Within PBEsol, the Ge_Pd defect in orthorhombic Pd2B (Pnnm) (on 1 of 16 sublattice sites) is found to have a density of electronic states g(E) within roughly 0.4 eV on either side of the Fermi level of 0.260 states/eV per atom. The Mo_Ta defect in orthorhombic Au5Ta (Amm2) (on 1 of 6 sublattice sites) was studied in MVS, where its density of electronic states g(E) within roughly 0.4 eV on either side of the Fermi level equals 0.496 states/eV per atom. 6R-TaSe2 was studied in LDA, where its density of electronic states g(E) within roughly 0.4 eV on either side of the Fermi level equals 0.534 states/eV per atom. The V_Pd^{0} defect (site 2 of 5) in tetragonal AuPd14Nb (P4/mmm) (supercell of 32 atoms) was studied in r2SCAN+SOC, where its density of electronic states g(E) within roughly 0.4 eV on either side of the Fermi level equals 1.038 states/eV per atom. The V_Ti^{0} defect in trigonal MoTi2Ba3O9 (P-3m1) (supercell of 30 atoms) was studied in PBEsol, where its density of electronic states g(E) within roughly 0.4 eV on either side of the Fermi level equals 0.002 states/eV per atom. The P_As defect in trigonal AlIn3AsSb3 (P3m1) (on 1 of 4 sublattice sites) was studied in PBEsol, where its density of electronic states g(E) within roughly 0.4 eV on either side of the Fermi level equals 0.074 states/eV per atom. Within HSE06, monoclinic Ni4Co2La3 (C2/m) is found to have a density of electronic states g(E) within roughly 0.4 eV on either side of the Fermi level of 0.488 states/eV per atom. Co substituting for Pd in ZrRhPdAu (Pmmm) (1 in 8) was studied in PBEsol, where its density of electronic states g(E) within roughly 0.4 eV on either side of the Fermi level equals 0.136 states/eV per atom. Within PBEsol, the Mn_Mo defect in tetragonal Pt3Mo (P4/mmm) (on 1 of 9 sublattice sites) is found to have a density of electronic states g(E) within roughly 0.4 eV on either side of the Fermi level of 0.824 states/eV per atom, an electron spin polarization in an energy window around EF of 2.57 %, a net spin magnetisation per cell of 2.951 μB and a largest on-site spin moment of 3.129 μB. Within r2SCAN+rVV10, the Y_Ca^{0} defect in hexagonal Ni2YCaAs2 (P63/mmc) (supercell of 36 atoms) is found to have a density of electronic states g(E) within roughly 0.4 eV on either side of the Fermi level of 0.475 states/eV per atom. orthorhombic Co4Hf3Ge2Si2 (Immm) was studied in HSE06, where its density of electronic states g(E) within roughly 0.4 eV on either side of the Fermi level equals 0.356 states/eV per atom. Within r2SCAN, monoclinic Ag8SbAsP (C2) is found to have a density of electronic states g(E) within roughly 0.4 eV on either side of the Fermi level of 0.218 states/eV per atom. Within HSE12s, Ta4PdIr11 (Ama2) (far pair) is found to have a density of electronic states g(E) within roughly 0.4 eV on either side of the Fermi level of 0.276 states/eV per atom. Within MS1, the Sn_As defect in tetragonal Pd2CaPAs (I4mm) (on 1 of 9 sublattice sites) is found to have a density of electronic states g(E) within roughly 0.4 eV on either side of the Fermi level of 0.403 states/eV per atom. The Ag_Ir defect in tetragonal IrMnTi4 (P4/mmm) (on 1 of 4 sublattice sites) was studied in PBEsol, where its density of electronic states g(E) within roughly 0.4 eV on either side of the Fermi level equals 1.195 states/eV per atom and its largest on-site spin moment equals 0.000 μB. A neutral Ta vacancy (14-fold site) in Ta8Pt (I4/mmm) (27-atom cell) was studied in r2SCAN, where its density of electronic states g(E) within roughly 0.4 eV on either side of the Fermi level equals 0.787 states/eV per atom. Within PBEsol, the Si_O defect in corundum-type Ti2O3 (R-3c) (on 1 of 24 sublattice sites) (remark: doubtful: the average over energy may be far from the value at the Fermi level itself, and can even change the other way) is found to have a density of electronic states g(E) within roughly 0.4 eV on either side of the Fermi level of 0.525 states/eV per atom. Within rev-vdW-DF2, the Hf_La defect in orthorhombic Pd2LaSb2 (Cmme) (on 1 of 6 sublattice sites) is found to have a density of electronic states g(E) within roughly 0.4 eV on either side of the Fermi level of 0.402 states/eV per atom. Within PBEsol+SOC, the Zn_Mn defect in L21 Fe2MnSi (25% Zn doping) is found to have a density of electronic states g(E) within roughly 0.4 eV on either side of the Fermi level of 0.718 states/eV per atom, a net spin magnetisation per cell of 7.014 μB, a largest on-site spin moment of 2.254 μB and a maximum magnitude of the site-projected orbital moment of 0.008 μB. tetragonal Nb3Si2 (P4/mbm) was studied in MN15-L, where its density of electronic states g(E) within roughly 0.4 eV on either side of the Fermi level equals 0.559 states/eV per atom. Within HSE06, the Lu_La defect (8-fold site) in monoclinic Sn4Pd2La3 (C2/m) (on 1 of 12 sublattice sites) is found to have a density of electronic states g(E) within roughly 0.4 eV on either side of the Fermi level of 0.408 states/eV per atom. Within PBEsol, orthorhombic Cd3LaMg2 (Amm2) is found to have a density of electronic states g(E) within roughly 0.4 eV on either side of the Fermi level of 0.554 states/eV per atom. Within r2SCAN, the V_Sr^{0} defect (site 3 of 4) in orthorhombic RhIrSr6 (Amm2) (supercell of 24 atoms) is found to have a density of electronic states g(E) within roughly 0.4 eV on either side of the Fermi level of 0.571 states/eV per atom. Ni substituting for Cu in Pt2CuAl (P4/mmm) (1 in 8) was studied in MVS, where its density of electronic states g(E) within roughly 0.4 eV on either side of the Fermi level equals 0.279 states/eV per atom.